r²SCAN predicts that aeschynite-type Ta2CaO6 has a lattice thermal conductivity along the a axis at 300 K from the Boltzmann transport equation with r2SCAN of 4.27 W/(m·K), a κL along b at 300 K (r2SCAN, phonon BTE) of 9.82 W/(m·K), a phonon thermal conductivity along the c axis at 300 K from r2SCAN Boltzmann transport calculations of 3.69 W/(m·K), a cutoff MFP giving half of the total lattice thermal conductivity at 300 K by the BTE with the r2SCAN meta-GGA of 23.2 nm, a lattice contribution to the thermal conductivity at 300 K (directional average, single isotope per element, r2SCAN + BTE) of 5.98 W/(m·K) and a four-phonon contribution to the total scattering rate of heat-carrying phonons at 300 K (BTE, r2SCAN) of 5.3 %.

r²SCAN predicts that rhombohedral GaLaO3 has a lattice thermal conductivity along the a axis at 300 K from the Boltzmann transport equation with r2SCAN of 3.06 W/(m·K), a κL along b at 300 K (r2SCAN, phonon BTE) of 3.06 W/(m·K), a phonon thermal conductivity along the c axis at 300 K from r2SCAN Boltzmann transport calculations of 3.96 W/(m·K), a cutoff MFP giving half of the total lattice thermal conductivity at 300 K by the BTE with the r2SCAN meta-GGA of 2.7 nm, a lattice contribution to the thermal conductivity at 300 K (directional average, single isotope per element, r2SCAN + BTE) of 3.37 W/(m·K) and a four-phonon contribution to the total scattering rate of heat-carrying phonons at 300 K (BTE, r2SCAN) of 18.1 %.

r²SCAN gives Ba2S3 (space group I41md, no. 109) a lattice thermal conductivity along the a axis at 300 K from the Boltzmann transport equation with r2SCAN of 0.74 W/(m·K), a κL along b at 300 K (r2SCAN, phonon BTE) of 0.74 W/(m·K), a phonon thermal conductivity along the c axis at 300 K from r2SCAN Boltzmann transport calculations of 0.45 W/(m·K), a cutoff MFP giving half of the total lattice thermal conductivity at 300 K by the BTE with the r2SCAN meta-GGA of 3.6 nm, a lattice contribution to the thermal conductivity at 300 K (directional average, single isotope per element, r2SCAN + BTE) of 0.64 W/(m·K) and a four-phonon contribution to the total scattering rate of heat-carrying phonons at 300 K (BTE, r2SCAN) of 27.7 %.

r²SCAN gives ZnHg2Te3 (space group Cc, no. 9) a lattice thermal conductivity along the a axis at 300 K from the Boltzmann transport equation with r2SCAN of 0.79 W/(m·K), a κL along b at 300 K (r2SCAN, phonon BTE) of 0.61 W/(m·K), a phonon thermal conductivity along the c axis at 300 K from r2SCAN Boltzmann transport calculations of 0.77 W/(m·K), a cutoff MFP giving half of the total lattice thermal conductivity at 300 K by the BTE with the r2SCAN meta-GGA of 68.4 nm, a lattice contribution to the thermal conductivity at 300 K (directional average, single isotope per element, r2SCAN + BTE) of 0.73 W/(m·K) and a four-phonon contribution to the total scattering rate of heat-carrying phonons at 300 K (BTE, r2SCAN) of 31.8 %.